We ran hybrid DFT (HSE06) on interstitial nitrogen complexed with boron substituting for gallium (Nᵢ–B_Ga) in alpha-GaN (charge 0, spin 1/2, about Cs symmetry, nucleus: Ga with 5 N at 1.98 to 2.17 Å, 2.17 Å from the atom with the most spin) (remark: the isotropic part lacks core polarization) and found that its ⁶⁹Ga A-tensor eigenvalue of least magnitude is -20.5 MHz, its ⁶⁹Ga A-tensor eigenvalue of intermediate magnitude is -21.1 MHz and its largest-magnitude principal value of the ⁶⁹Ga hyperfine tensor is -24.4 MHz.
When N on O's site in α-quartz SiO2 [P3221] (charge +1, C1 symmetry, atom: the defect's N, with 2 Si as neighbours) is calculated with DFT (r2SCAN), the single-atom spring constant k_max along the stiffest direction with all other atoms clamped is 34.5 eV/Å², the on-site force constant along the intermediate principal axis (all other atoms fixed) is 6.56 eV/Å² and the smallest eigenvalue of the on-site force-constant matrix with all other atoms held fixed is 4.92 eV/Å².
When a pair of neutral O and S atoms in vacuum (lowest electronic state found, relative to the separate atoms) is calculated with scalar-relativistic r²SCAN (remark: not checked against measurements), the interatomic potential at 0.1 Å is 9594.4 eV, the interatomic potential at 0.125 Å is 6741.3 eV, the interatomic potential at 0.15 Å is 4987.3 eV, the interatomic potential at 0.2 Å is 2989.1 eV, the interatomic potential at 0.25 Å is 1902.8 eV and the interatomic potential at 0.3 Å is 1259.2 eV.
We ran ωB97M-V//ωB97X-D3(BJ) on the gas-phase dissociation Ga(SiMe3)Cl2⁺ → Ga(SiMe3)Cl⁺ (rearranged) + Cl (remark: not checked against measurements) and found that its ΔE_diss(0 K) is 0.78 eV.
We ran r²SCAN+rVV10//rev-vdW-DF2 on the reaction Mo(C6H6)2* → Mo(cyclo[CCHCHCHCHCH])(C6H6)* + H* on Si-terminated hexagonal MoSi2(10-11) (remark: the same calculation in rev-vdW-DF2 missed its lab check) and found that its Ea from the adsorbed reactant is 1.23 eV and its ETS relative to the gas-phase reactant is -0.17 eV.
We ran DFT (r2SCAN) on an In atom (with a share of the trapped electrons; neighbours O at 2.09, 2.13 and 2.17 Å; nearest metal Ga at 2.73 Å; 1.41 Å from the defect) at an O vacancy (charge 0; the missing O was bonded to 2 In and 1 Ga; nearest metals In at 1.4 Å, Ga at 1.7 Å, In at 2.2 Å, Ga at 3.7 Å and Ga at 3.7 Å) in amorphous InGaZnO4 (remark: a learned potential made the glass) and found that its increase in s-electron count within the atomic sphere relative to the same atom without the defect is 0.09.
When a single Ru adatom on Mo(110) with Pd in a quarter of its top layer is calculated with r²SCAN+rVV10 (remark: this method missed its lab check on metal adatoms; the added element's arrangement is assumed), the adsorption energy relative to the free atom (negative = bound) is -6.080 eV.
We ran rev-vdW-DF2 on the reaction CH3N(CH3)CH2C(CH3)(O)O* + O* → CH3N(CH2)CH2C(CH3)(O)O* + OH* on Cu(111) (remark: this method missed its lab check) and found that its energy barrier measured from the isolated adsorbed reactants is 0.99 eV.
We ran RPBE on r²SCAN+rVV10 geometries on Sb adatom on free-standing 1L 1H-MoSe₂ with one V_Mo point defect (remark: the same calculation in r2SCAN+rVV10 missed its lab check) and found that its binding energy at the most stable site, relative to the free atom (positive = bound) is 3.09 eV and its most favourable site energy, adatom on the perfect sheet taken as zero is -3.16 eV.
When the etch step *WO + *F → WOF(g) (the W is an adatom, and takes F from the terrace) on W(110) + 3.5 F nm⁻² (terrace) (1.13 nm² cell) is calculated with RPBE//r²SCAN+rVV10 (remark: not checked against measurements; a higher saddle may lie on the way; the open-shell product is less sure; the saddle may be that of another motion), the max_(i<j) (Ej − Ei) along the reaction path, including desorption is 5.06 eV.
We ran harmonic transition-state theory on optB88-vdW//rev-vdW-DF2 on cyclo[C(CHC)CCCHCH]* → cyclo[CCCCHCH]* + CHC* on the Ru(101̄5) surface (remark: the same calculation in rev-vdW-DF2 missed its lab check on barriers) and found that its log10 of the forward rate constant in s⁻¹ at 200 °C is 1.5, its log10 of the forward rate constant in s⁻¹ at 300 °C is 3.6, its log10 of the forward rate constant in s⁻¹ at 400 °C is 5.0 and its lg(k_rev/s⁻¹) at 300 °C, site-normalised, unit coverages is 3.5.
When the (210) surface of TiSi [Pnma] (outer planes as cut: Si2/Ti2/Ti2/Si2 at depths of 0.0/0.1/0.6/0.8 Å, axes: 6.5 × 3.6 × 5.0 Å) is calculated with RPBE//rev-vdW-DF2 (remark: not checked against measurements), the workfunction is 4.28 eV.